Cl2IRbSn (space group P-1); r²SCAN+SOC (remark: doubtful); mean electron effective mass 0.32 electron masses
AsCdPSi (space group I212121); GGA-PBEsol; mean electron effective mass 0.22 electron masses
O4SnZr (space group I41md); r²SCAN; mean electron effective mass 0.37 electron masses
Hf3ZrO8 (space group Pm); r²SCAN; mean electron effective mass 0.97 electron masses